Computed values

According to AM05, TiFe2Al (P4/mmm) has a density of states N(E) averaged over approximately E_F ± 0.4 eV of 0.973 states/eV per atom and a max. atomic spin moment m_s of 0.443 μB. At the DFT (r2SCAN) level, the Ga_Al defect in Pt7Al (Fm-3m) (1 in 4) shows a density of states N(E) averaged over approximately E_F ± 0.4 eV of 0.942 states/eV per atom. At the vdW-DF-cx level, the Pd_Ru defect in RuCoCu2 (P4/mmm) (1 in 9) shows a density of states N(E) averaged over approximately E_F ± 0.4 eV of 1.182 states/eV per atom, an electron spin polarization in an energy window around E_F of -35.29 % and a max. atomic spin moment m_s of 1.734 μB. According to hybrid DFT (HSE06), ZrTi2N3 (P-3m1) has a density of states N(E) averaged over approximately E_F ± 0.4 eV of 0.311 states/eV per atom. At the DFT-PBEsol level, CaLaRh2 (P4/mmm) shows a density of states N(E) averaged over approximately E_F ± 0.4 eV of 0.422 states/eV per atom. At the HSEsol level, the V_Zr⁰ defect (site 5 of 5) in HfZr12Al3 (P4/mmm) (32-atom cell) shows a density of states N(E) averaged over approximately E_F ± 0.4 eV of 0.831 states/eV per atom. According to DFT-PBEsol, SrCuMnSe3 (P21/m) has a density of states N(E) averaged over approximately E_F ± 0.4 eV of 0.395 states/eV per atom, an electron spin polarization in an energy window around E_F of 77.17 % and a max. atomic spin moment m_s of 3.696 μB. At the DFT (r2SCAN) level, WCo2Ga (P4/mmm) shows a density of states N(E) averaged over approximately E_F ± 0.4 eV of 0.546 states/eV per atom. At the DFT (r2SCAN) level, a neutral Pd interstitial in Pd5Bi2 (P-1) (28-atom cell) shows a density of states N(E) averaged over approximately E_F ± 0.4 eV of 0.479 states/eV per atom. At the r²SCAN+SOC level, the Sc_Sb defect in A7 Sb (6.25% Sc) shows a density of states N(E) averaged over approximately E_F ± 0.4 eV of 0.184 states/eV per atom. According to PBEsol+SOC, Ti2Sn (P63/mmc) (remark: doubtful: the average over energy may be far from the value at the Fermi level itself, and can even change the other way) has a density of states N(E) averaged over approximately E_F ± 0.4 eV of 0.957 states/eV per atom. At the DFT (LDA) level, the Co_Fe defect (site 1 of 2) in dhcp FeH (25% Co) shows a density of states N(E) averaged over approximately E_F ± 0.4 eV of 0.599 states/eV per atom, an electron spin polarization in an energy window around E_F of -35.22 %, a net μ_spin per cell of 7.221 μB and a max. atomic spin moment m_s of 2.183 μB. At the DFT-PBEsol level, Sn substituting for Ni in NiSe2 (I41/amd) (1 in 8) shows a density of states N(E) averaged over approximately E_F ± 0.4 eV of 0.471 states/eV per atom. At the DFT-PBEsol level, the La_Ca defect (next to 4 Ca and 12 Pd) in BaCa3Pd8 (P3m1) (1 in 9) shows a density of states N(E) averaged over approximately E_F ± 0.4 eV of 0.414 states/eV per atom. According to DFT-PBEsol, the Cu_Zn defect (next to 4 Al and 8 Zn) in Zn3Al (P4/mmm) (1 in 24) has a density of states N(E) averaged over approximately E_F ± 0.4 eV of 0.294 states/eV per atom. At the DFT-PBEsol level, Heusler HfPd2Sn (Fm-3m) shows a density of states N(E) averaged over approximately E_F ± 0.4 eV of 0.407 states/eV per atom.